Computed values

formula, space group, case, functional, remark, result
amorphous In-Ga-Zn-O (In:Ga:Zn = 2:3:1), -, "O atom (neighbours Ga at 1.99 Å (which has 5 O), Ga at 2.04 Å (5 O), In at 2.13 Å (4 O), In at 2.20 Å (6 O); 2.48 Å from the defect) at interstitial H (charge -1; as H on metal; nearest metals Ga at 1.7 Å, In at 1.9 Å, Ga at 2.8 Å, Ga at 3.0 Å and Ga at 3.0 Å)", r2SCAN ΔSCF, "not checked against measurements; a learned potential made the glass; usually not the lowest form at this charge; without the cell's charged background, about 0.2 eV higher per unit of positive charge", ΔE_B(O 1s) with respect to the pristine-film O average -0.26 eV
bixbyite In2O3, -, "Tc atom occupying an In lattice site, In site with 6 O ligands, mean bond length 2.19 Å, net spin moment 2 μB when the charge is +2 and 3 μB when it is +1, metastable geometry at charge +1", DD-r2SCAN, "such barriers missed their lab check, and real ones can be far lower", "Marcus-theory energy barrier to electron capture, initial charge +2 0.04 eV"
sinoite (Si2N2O), -, "pair made of a P atom occupying a Si lattice site and a P atom occupying a Si lattice site, charge -1, spin 1/2, about C1 symmetry, nucleus: P with 3 N at 1.53 to 1.69 Å and 1 O at 1.59 Å, part of the defect, 4.84 Å from the atom with the most spin", HSE, this charge is never the stable one; the isotropic part lacks core polarization, ³¹P A-tensor principal component of least magnitude 0.20 MHz; intermediate-magnitude principal value of the ³¹P hyperfine tensor -0.51 MHz; ³¹P A-tensor principal component of greatest magnitude -0.52 MHz
cubic Cu, No. 225, "adsorbed P* on the (111) facet, unreconstructed vicinal (332), close-packed B-type steps (triangular microfacet), terrace width 11.7 Å, one P per 7.6 Å of step length, P at a step site bound to 1 step-edge, 1 terrace and 2 step-foot Cu", GGA-PBEsol, not checked against measurements; on a coarse k-mesh; may be a saddle, E − E(most stable step site) 0.46 eV